## ordered Ge0.5Si3.5C [No. 160], (0001) biaxial strain, ε = -3%
GFN1-xTB (tight binding) results
density of states within about 0.2 eV of the Fermi level: 0.123 states/eV per atom
energy relative to the unstrained cell: 20.05 meV/atom
mean in-plane stress, positive in tension: -5.857 GPa

## Nb2ZnC [P63/mmc], +2% biaxial strain in the (10-10) plane
HSE06 hybrid DFT results
density of states within about 0.2 eV of the Fermi level: 0.224 states/eV per atom
energy relative to the unstrained cell: 9.255 meV/atom
mean in-plane stress, positive in tension: 5.749 GPa

## CuTa3 [No. 223], lattice fixed to that of Ta3Au
DFT (PBEsol) results
density of states within about 0.2 eV of the Fermi level: 1.438 states/eV per atom

## Hf3C [No. 71], lattice fixed to that of Ti3C
r2SCAN meta-GGA results
density of states within about 0.2 eV of the Fermi level: 0.807 states/eV per atom
mean Fermi velocity: 3.254 10⁵ m/s

## CoGe2 [Fm-3m]
HSE06 hybrid DFT results
density of states within about 0.2 eV of the Fermi level: 0.356 states/eV per atom
mean Fermi velocity: 8.051 10⁵ m/s

## Ba2PtZnN [P4/mmm]
PBEsol+SOC results
density of states within about 0.2 eV of the Fermi level: 0.701 states/eV per atom

## Cr5V3 [No. 123]
r2SCAN meta-GGA results
density of states within about 0.2 eV of the Fermi level: 0.604 states/eV per atom

## ordered W0.5Mo0.5Ru [No. 47]
r2SCAN meta-GGA results
density of states within about 0.2 eV of the Fermi level: 0.997 states/eV per atom
mean Fermi velocity: 5.130 10⁵ m/s
Drude plasma energy (mean over directions): 8.697 eV
resistivity times mean free path, ρλ (mean over directions): 4.506 10⁻¹⁶ Ω m²

## Nb2CP2 [No. 12]
r²SCAN+D3(BJ) results
density of states within about 0.2 eV of the Fermi level: 0.254 states/eV per atom

## RhIr5Si4 [No. 12], (001) biaxial strain, ε = +3.6%
optB86b-vdW results
density of states within about 0.2 eV of the Fermi level: 0.243 states/eV per atom

## La3FeBi [R3m], -2% biaxial strain in the (0001) plane
r2SCAN meta-GGA results
density of states within about 0.2 eV of the Fermi level: 0.795 states/eV per atom
energy relative to the unstrained cell: 8.696 meV/atom
mean in-plane stress, positive in tension: -2.409 GPa

## CuNiBa2 [No. 38], lattice fixed to that of Ba2PtCu
AM05 results
density of states within about 0.2 eV of the Fermi level: 0.796 states/eV per atom
mean Fermi velocity: 3.265 10⁵ m/s

## AlCo3V2 [No. 123]
r²SCAN+rVV10 results
density of states within about 0.2 eV of the Fermi level: 0.471 states/eV per atom
spin polarisation near the Fermi level: 86.60 %
largest spin moment on one atom: 1.525 μB

## Zn4AuZr [No. 191], (11-20) biaxial strain, ε = +1.6%
DFT (PBEsol) results
density of states within about 0.2 eV of the Fermi level: 0.410 states/eV per atom
energy relative to the unstrained cell: 5.389 meV/atom
mean in-plane stress, positive in tension: 3.256 GPa

## NiCaGeH [No. 129]
rev-vdW-DF2 results
density of states within about 0.2 eV of the Fermi level: 0.341 states/eV per atom

## Zr2HfSe3Te3 [No. 156], pressure: 4.5 GPa
HSEsol results
density of states within about 0.2 eV of the Fermi level: 0.171 states/eV per atom

## AlCu2 [No. 164]
DFT (PBEsol) results
density of states within about 0.2 eV of the Fermi level: 0.223 states/eV per atom

## SnAg2Au3 [No. 155]
r²SCAN+SOC results
density of states within about 0.2 eV of the Fermi level: 0.238 states/eV per atom

## In2Se [P-3m1]
PBEsol+SOC results
density of states within about 0.2 eV of the Fermi level: 0.308 states/eV per atom
mean Fermi velocity: 8.367 10⁵ m/s

## Al2TlMn [No. 139]
DFT-LDA results
remark: not the ground state
density of states within about 0.2 eV of the Fermi level: 0.574 states/eV per atom
mean Fermi velocity: 5.090 10⁵ m/s
spin polarisation near the Fermi level: -5.52 %
largest spin moment on one atom: 3.017 μB

## Cu4Pd3Ir [No. 123], lattice fixed to that of IrPd3Zn4
HSE06 hybrid DFT results
density of states within about 0.2 eV of the Fermi level: 0.670 states/eV per atom

## CdMgSrN2 [No. 107]
DFT (PBEsol) results
density of states within about 0.2 eV of the Fermi level: 0.061 states/eV per atom

## CaHf2Pt3 [P4/mmm]
SCAN results
density of states within about 0.2 eV of the Fermi level: 0.532 states/eV per atom

## Ru3NbSi2 [No. 123]
DFT (PBEsol) results
density of states within about 0.2 eV of the Fermi level: 0.535 states/eV per atom
shear modulus (Hill average): 100.5 GPa
Young's modulus (Hill average): 268.0 GPa
elastic constant C11: 460.1 GPa
elastic constant C12: 148.5 GPa
elastic constant C13: 202.6 GPa